DFT results

1. (110) MgRhRuSi surface (F-43m), 12.6 Å thick film: r2SCAN surface energy 1.93 J m⁻²
2. (11-20) CoFeMn2 surface (R3m), 4.9 Å thick film: PBEsol (remark: doubtful) surface energy 3.16 J m⁻²
3. SrCa5O6 (C2/m), (010) surface, 15.4 Å film: rigid-ion Morse (force field) surface energy 1.49 J m⁻²
4. FeNiZn2 (P4/mmm), (110) surface, 3.7 Å film: PBEsol surface energy 1.82 J m⁻²